DFT results

Sr2PdLiAs2 (space group P-6m2), uniaxial strain ε = +1% along [010] | N12-SX | density of states within about 0.2 eV of the Fermi energy 0.240 states/eV per atom